the gas-phase dissociative ionization e⁻ + PtH → Pt⁺ + H + 2 e⁻ / B2GP-PLYP-D3(BJ)//ωB97X-D3(BJ) (remark: not checked against measurements) / 0 K thermochemical limit for the reaction 12.30 eV